Computed values

[r2SCAN+SOC] Pt6Ga8Si (R-3): density of states within about 0.4 eV of the Fermi level = 0.196 states/eV per atom
[PBEsol+DMFT] (100)-oriented YFe2GeP surface (I4mm), film thickness 7.7 Å: largest lasting moment of a d shell in the paramagnet = 1.280 μB, largest instantaneous moment of a d shell = 2.024 μB, mass enhancement of the quasiparticles = 2.185
[HSE06] MgCdZnSe3 (P3m1): calculated widest gap near the Fermi level = 2.105 eV, calculated gap between filled and empty levels = 2.105 eV
[PBEsol] VNi5, (110) film, about 9 Å thick ({311} on the underlying cubic axes): lattice constant a = 4.292 Å, lattice constant b = 4.960 Å, mean distance to the nearest neighbour = 2.399 Å, height between the outermost atoms = 8.180 Å
[PBEsol] BaScV2O8 (P-3m1), neutral native barium interstitial (Ba_i), supercell of 36 atoms: density of states within about 0.4 eV of the Fermi level = 0.541 states/eV per atom, net spin moment of the cell = 0.000 μB, largest spin moment on one atom = 0.000 μB
[PBEsol] Co2Se3, (0001)-oriented slab, about 10 Å thick, with iron in place of the outermost cobalt: spin polarisation near the Fermi level = -17.30 %
[r²SCAN] Hf3Ti3C2N4 (P3m1), Mo substituting for Hf (site 2 of 3), 1 in 12: lattice constant a = 3.130 Å, lattice constant c = 15.26 Å, mean distance from the doped site to its 6 nearest neighbours = 2.274 Å, change in volume per atom = -0.501 %
[PBEsol] In2GaP3 (Pmn2_1), neutral antisite gallium on the phosphorus sublattice (Ga_P) (next to 4 In), supercell of 24 atoms (remark: doubtful): net spin moment of the cell = 0.207 μB, largest spin moment on one atom = 0.028 μB
[HLE17] (0001)-oriented TiMo4 surface (R-3m), film thickness 9.1 Å: density of states within about 0.2 eV of the Fermi level = 0.731 states/eV per atom
[TM] purple plague (AuAl2), substitutional sodium impurity at the aluminum site (Na_Al), 12.5% Na doping: density of states within about 0.4 eV of the Fermi level = 0.334 states/eV per atom
[HSE06] Cu2SiSSe2 (Cmc2_1), substitutional indium impurity at the silicon site (In_Si), 1 of 6 replaced: calculated widest gap near the Fermi level = 1.661 eV, calculated gap between filled and empty levels = 0.000 eV
[PBEsol] Au2SiTe4 (I-42m), (101) surface, 10.4 Å film: surface energy = 0.27 J/m²
[r²SCAN] (110)-oriented RuZn4 surface (I4/m), film thickness 17.7 Å: work function = 3.57 eV
[optPBE-vdW] Fe10Si, (100) film, about 10 Å thick: work function = 4.28 eV
[PBEsol] WPt3Cu2 (P4/mmm): volume = 13.9 Å³ per atom
[PBEsol] Ti5NbCN5 (P3m1), neutral missing nitrogen atom (v_N) (site 5 of 5), 48-atom supercell, referenced to the pure elements: formation energy = 2.89 eV